* Ca4CsP3 (space group P4/mmm): HSEsol atomic volume 33 Å^3/atom
* O4Ru2Zn (space group Fd-3m): r2SCAN atomic volume 11 Å^3/atom
* AlFO (space group Pnma): r2SCAN atomic volume 10 Å^3/atom
* RhSnTi (space group F-43m): r2SCAN atomic volume 19 Å^3/atom